Computed values

Ba₂PbS₃ in P3̄m1
functional: r²SCAN
V/N: 30.9 Å3/atom

MgDyAlPb₂ in P3m1
functional: HISS
calculated VBM–CBM gap: 0.00 eV